According to DFT (r2SCAN), rhombohedral WGa₂N₄ in R3̄, no. 148 has an elastic shear modulus of 56 GPa and an E of 150 GPa.
At the DFT (r2SCAN) level, triclinic ZrMg₄N₄ in P1̄, no. 2 shows an elastic shear modulus of 57 GPa and an E of 146 GPa.
According to r²SCAN+rVV10, tetragonal NbSr₃O₅ in P4/mmm, no. 123 has an elastic shear modulus of 67 GPa and an E of 171 GPa.
According to DFT (r2SCAN), Sm2GeO5 in P21/c has an elastic shear modulus of 56 GPa and an E of 147 GPa.
At the DFT (r2SCAN) level, orthorhombic BeOsYB in Pna2₁, no. 33 shows an elastic shear modulus of 111 GPa and an E of 275 GPa.
At the r²SCAN+rVV10 level, CsKHgGeTe4 in C2/c shows an elastic shear modulus of 5 GPa and an E of 13 GPa.
According to DFT (r2SCAN), monoclinic Ir₄Si₅ in P2₁/m, no. 11 has an elastic shear modulus of 108 GPa and an E of 277 GPa.
At the DFT (r2SCAN) level, Mg2InSbN4 in I-42m shows an elastic shear modulus of 64 GPa and an E of 166 GPa.
According to DFT (r2SCAN), monoclinic Te₂S in C2, no. 5 has an elastic shear modulus of 9 GPa and an E of 23 GPa.
According to DFT (r2SCAN), tetragonal KCsI₂ in P4/mmm, no. 123 has an elastic shear modulus of 5 GPa and an E of 13 GPa.
According to DFT (r2SCAN), cubic IrPTe in P2₁3, no. 198 has an elastic shear modulus of 113 GPa and an E of 278 GPa.
At the DFT (r2SCAN) level, monoclinic AlIr₂Sb₃Te₂ in Pc, no. 7 shows an elastic shear modulus of 63 GPa and an E of 156 GPa.
According to DFT (r2SCAN), AgZn3 in Pmm2 has an elastic shear modulus of 46 GPa and an E of 119 GPa.
According to r²SCAN+U, rhombohedral CoAg₂IO₆ in R3, no. 146 has an elastic shear modulus of 22 GPa and an E of 63 GPa.
At the DFT (r2SCAN) level, orthorhombic CaB₃O₆H in Pna2₁, no. 33 shows an elastic shear modulus of 54 GPa and an E of 139 GPa.
According to DFT (r2SCAN), monoclinic Au₅Gd₃O₁₂ in C2/c, no. 15 has an elastic shear modulus of 52 GPa and an E of 138 GPa.
According to DFT (r2SCAN), tetragonal Bi₂In₄Zn in I4/mmm, no. 139 has an elastic shear modulus of 12 GPa and an E of 31 GPa.
According to r²SCAN+rVV10, monoclinic IrMgAs in C2/m, no. 12 has an elastic shear modulus of 32 GPa and an E of 87 GPa.
According to DFT (PBEsol), rhombohedral SnAuPtMg₂Sb in R3m, no. 160 has an elastic shear modulus of 33 GPa and an E of 87 GPa.
According to r²SCAN+rVV10, monoclinic HfC₂N₄ in P2₁/c, no. 14 has an elastic shear modulus of 48 GPa and an E of 127 GPa.
At the DFT (r2SCAN) level, cubic NiCaH₃ in Pm3̄m, no. 221 shows an elastic shear modulus of 60 GPa and an E of 151 GPa.
According to r²SCAN+rVV10, trigonal Lu₂O₂Se in P3̄m1, no. 164 has an elastic shear modulus of 75 GPa and an E of 190 GPa.
At the DFT (r2SCAN) level, rhombohedral ZnBiO₃ in R3, no. 146 shows an elastic shear modulus of 34 GPa and an E of 95 GPa.
According to DFT (r2SCAN), rhombohedral InRu₃CoSc₃ in R3̄m, no. 166 has an elastic shear modulus of 66 GPa and an E of 173 GPa.
At the DFT (PBEsol) level, tetragonal Mo₂W₂TlNa₂O₁₂ in P4₂/nnm, no. 134 shows an elastic shear modulus of 112 GPa and an E of 284 GPa.
At the DFT (r2SCAN) level, cubic NiMgSrH₄ in P2₁3, no. 198 shows an elastic shear modulus of 33 GPa and an E of 81 GPa.
At the DFT (r2SCAN) level, tetragonal Ba₂SiSb₄ in I4̄2d, no. 122 shows an elastic shear modulus of 17 GPa and an E of 43 GPa.
According to DFT (PBEsol), orthorhombic Sn₄InSr in Cmmm, no. 65 has an elastic shear modulus of 10 GPa and an E of 28 GPa.
According to r²SCAN+rVV10, monoclinic Hf₄Pt₅GeS₂₀ in C2/m, no. 12 has an elastic shear modulus of 23 GPa and an E of 58 GPa.
According to DFT (PBEsol), tetragonal TaGeSb in P4/nmm, no. 129 has an elastic shear modulus of 89 GPa and an E of 220 GPa.
At the DFT (r2SCAN) level, BeAl2SiO6 in P21/c shows an elastic shear modulus of 141 GPa and an E of 346 GPa.
At the DFT (r2SCAN) level, cubic W₂Al₃Na₃O₁₂ in Ia3̄d, no. 230 shows an elastic shear modulus of 72 GPa and an E of 179 GPa.